Simulation summary

Q: What does r²SCAN+rVV10 give for NiAgAl<sub>3</sub> (space group P3m1) (+3.6% isotropic strain within the (0001) plane)?
A: The N(E) within ~0.4 eV of E<sub>F</sub> is 0.205 states/eV per atom, the E<sub>strain</sub> is 32.11 meV per atom and the mean in-plane stress (negative in compression) is 8.726 GPa.

Task: estimate the PW91 result for PdSe<sub>2</sub> (palladium diselenide) (space group Pa-3).
Answer: N(E) within ~0.4 eV of E<sub>F</sub> 0.571 states/eV per atom

Q: What does PBEsol give for Pt<sub>10</sub>Zn<sub>3</sub>Sn<sub>3</sub> (space group Amm2)?
A: The N(E) within ~0.4 eV of E<sub>F</sub> is 0.309 states/eV per atom.

Q: What does PBEsol give for RhPtO<sub>4</sub> (space group Pmmm) (-1.2% isotropic strain within the (001) plane)?
A: The N(E) within ~0.4 eV of E<sub>F</sub> is 0.556 states/eV per atom.

Q: What does PBE give for ZrHf<sub>3</sub>Si<sub>8</sub> (space group Amm2)?
A: The N(E) within ~0.4 eV of E<sub>F</sub> is 0.250 states/eV per atom.

Q: What does PBEsol give for CdMn<sub>2</sub>O<sub>3</sub> (space group C2/m) (FM ordering)?
A: The N(E) within ~0.4 eV of E<sub>F</sub> is 0.213 states/eV per atom, the spin polarization near the Fermi level is 37.30 % and the maximum site-projected spin moment is 4.445 Bohr magnetons.

Q: What does PBE give for Pb<sub>3</sub>HfNb<sub>2</sub>O<sub>9</sub> (space group Cmmm) (+1.2% isotropic strain within the (001) plane)?
A: The N(E) within ~0.4 eV of E<sub>F</sub> is 0.308 states/eV per atom and the mean in-plane stress (negative in compression) is 3.789 GPa.

Task: estimate the r²SCAN+rVV10 result for HfW<sub>2</sub>TiO<sub>8</sub> (space group Cmmm) (ε_[001] = +0.5%, uniaxial).
Answer: N(E) within ~0.4 eV of E<sub>F</sub> 0.378 states/eV per atom

Q: What does PBEsol give for Ti3C2Si (space group P63/mmc) (+1.6% biaxial strain in the (0001) plane)?
A: The N(E) within ~0.4 eV of E<sub>F</sub> is 0.305 states/eV per atom, the E<sub>strain</sub> is 7.451 meV per atom and the mean in-plane stress (negative in compression) is 6.313 GPa.

Task: estimate the PBE result for Pb<sub>2</sub>SnNb<sub>3</sub>O<sub>9</sub> (space group P-3m1).
Answer: N(E) within ~0.4 eV of E<sub>F</sub> 0.359 states/eV per atom

Q: What does LDA give for CuNiSeTe (space group Pmm2)?
A: The N(E) within ~0.4 eV of E<sub>F</sub> is 0.860 states/eV per atom.

Task: estimate the AM05 result for TaNbC<sub>2</sub> (space group P-6) (ε_[0001] = +1.5%, uniaxial).
Answer: N(E) within ~0.4 eV of E<sub>F</sub> 0.554 states/eV per atom

Task: estimate the r2SCAN result for NiCu<sub>7</sub>In<sub>4</sub> (space group P-3m1) (pressurized to 4 GPa).
Answer: N(E) within ~0.4 eV of E<sub>F</sub> 0.246 states/eV per atom

Q: What does PBE give for Mn<sub>2</sub>Si<sub>5</sub> (space group P4/mmm)?
A: The N(E) within ~0.4 eV of E<sub>F</sub> is 0.627 states/eV per atom, the spin polarization near the Fermi level is -23.86 % and the maximum site-projected spin moment is 0.487 Bohr magnetons.

Task: estimate the r2SCAN result for Mo<sub>3</sub>VS<sub>8</sub> (space group Pmm2) ((010) biaxial strain, ε<sub>∥</sub> = +1%, ε<sub>⊥</sub> = 0).
Answer: N(E) within ~0.4 eV of E<sub>F</sub> 0.227 states/eV per atom

Task: estimate the PBEsol result for Sr<sub>3</sub>HfMn<sub>2</sub>O<sub>9</sub> (space group P4mm).
Answer: N(E) within ~0.4 eV of E<sub>F</sub> 0.384 states/eV per atom and maximum site-projected spin moment 2.595 Bohr magnetons

Task: estimate the PBEsol result for AuNiSn<sub>2</sub> (space group P-31m) (remark: doubtful).
Answer: N(E) within ~0.4 eV of E<sub>F</sub> 0.445 states/eV per atom

Q: What does rev-vdW-DF2 give for WMo2VSe8 (space group Pmm2) (remark: doubtful)?
A: The N(E) within ~0.4 eV of E<sub>F</sub> is 0.285 states/eV per atom.

Task: estimate the PBE result for OsSe<sub>2</sub> (osmium diselenide) (space group Pa-3) (remark: doubtful).
Answer: N(E) within ~0.4 eV of E<sub>F</sub> 0.081 states/eV per atom

Q: What does PBE+D3(BJ) give for ZrTi<sub>2</sub>SnTe<sub>8</sub> (space group C2/m)?
A: The N(E) within ~0.4 eV of E<sub>F</sub> is 0.520 states/eV per atom.

Q: What does rev-vdW-DF2 give for Mo<sub>3</sub>VSe<sub>4</sub>Te<sub>4</sub> (space group Cm) (ε_[100] = -0.5%, uniaxial)?
A: The N(E) within ~0.4 eV of E<sub>F</sub> is 0.445 states/eV per atom, the E<sub>strain</sub> is 0.062 meV per atom and the stress along the uniaxial loading direction (positive for tension) is -0.196 GPa.

Q: What does WC give for Ti2MoCN2 (space group P-3m1)?
A: The N(E) within ~0.4 eV of E<sub>F</sub> is 0.406 states/eV per atom.

Task: estimate the revPBE result for Mn<sub>3</sub>InC (space group Pm-3m) (spin-restricted).
Answer: N(E) within ~0.4 eV of E<sub>F</sub> 1.650 states/eV per atom

Task: estimate the LDA result for AlB<sub>5</sub>P<sub>6</sub> (space group Amm2).
Answer: N(E) within ~0.4 eV of E<sub>F</sub> 0.065 states/eV per atom